Computed values

non-crystalline Si3N4 with 4.3 surface NH2 and 4.3 surface NH per square nanometer, reaction Hhfac → C5HO2F6* + H* (Hhfac = hexafluoroacetylacetone (enol)), lateral cell area 1.16 nm², under 10 Pa of gas
functional: transition-state theory on rev-vdW-DF2//r²SCAN+rVV10
remark: this method missed its lab check on sticking probabilities; its edge-sharing tetrahedra may be unusually reactive; no saddle was found; one patch of a glass that a learned potential made; the slab has a lower form
log10 of the forward turnover frequency in s⁻¹ at 250 °C, neglecting the reverse reaction: 4.2

pristine (100) surface of TiN, reaction MoCl5 → MoCl4* + Cl* at a full inhibitor layer of thiophene (bound by thiophene → C4H3S* + ½ H2; 3.9 per nm²), lateral cell area 1.78 nm², under 10 Pa of gas
functional: transition-state theory on rev-vdW-DF2//r²SCAN+rVV10
remark: not checked against measurements; no saddle was found; the products lie above the transition state; with estimated vibrations
log10 of the forward turnover frequency in s⁻¹ at 400 °C, neglecting the reverse reaction: 4.1

bare Mo(110), reaction HfI4 → HfI3* + I*, 1.12 nm² cell, gas at 10 Pa
functional: transition-state theory on optB88-vdW//r²SCAN+rVV10
remark: r2SCAN+rVV10 missed its lab check on sticking probabilities; no saddle was found; the path is probably at a poor site
log10 of the forward turnover frequency in s⁻¹ at 250 °C, neglecting the reverse reaction: 3.9

clean W(110), reaction Mo(CO)6 → Mo(CO)5* + CO* at a full inhibitor layer of CF3COOH (bound by CF3COOH → C2OF3* + O* + ½ H2; 3.4 per nm²), lateral cell area 1.48 nm², under 10 Pa of gas
functional: transition-state theory on optB88-vdW//r²SCAN+rVV10
remark: not checked against measurements; a higher saddle may lie on the way; the inhibitors move aside, over an unknown barrier; with estimated vibrations
log10 of the forward turnover frequency in s⁻¹ at 250 °C, neglecting the reverse reaction: -1.7

amorphous MoO3 slab with a surface OH density of 4.1 per nm², modeling the native oxide on molybdenum, reaction pyridine → C5H5N(H)* (in which the surface's O-H bond parts, with what it took from the surface in brackets), lateral cell area 1.46 nm², under 10 Pa of gas
functional: transition-state theory on HSE06-D3(BJ)//r²SCAN+rVV10
remark: r2SCAN+rVV10 missed its lab check on sticking probabilities; no saddle was found; one patch of a glass that a learned potential made
log10 of the forward turnover frequency in s⁻¹ at 250 °C, neglecting the reverse reaction: 4.4

amorphous SiO2 film surface with an areal OH density of 4.1/nm², reaction O-H* + Mo(C6H6)2 → O-Mo(C6H6)(C6H6·H)* at a full inhibitor layer of (dimethylamino)trimethylsilane (bound by SiMe3(NMe2) + H* → SiC3H9* + C2H7N; 2.8 per nm²), less one molecule per cell,, lateral cell area 1.45 nm², under 10 Pa of gas
functional: transition-state theory on HSE06-D3(BJ)//r²SCAN+rVV10
remark: not checked against measurements; a structure isn't fully relaxed; one patch of a glass that a learned potential made; the slab has a lower form; with estimated vibrations
log10 of the forward turnover frequency in s⁻¹ at 250 °C, neglecting the reverse reaction: -15.5